r²SCAN+rVV10 gives InMe3 adsorbed on bare anatase TiO2(101) (intact molecule, surface coverage 0.86 nm^-2) a shortest interfacial In-O bond, adsorbate In to substrate O of 2.35 Å and a largest change in In-C bond length on adsorption of 0.022 Å.